Simulation summary

formula, symmetry, functional, shear modulus of elasticity [GPa], Young's modulus E [GPa]
Pr5OsTl2, Pbam, r2SCAN meta-GGA, 20, 53
Mg8Cu2AgIn3, Cmmm, r2SCAN meta-GGA, 22, 57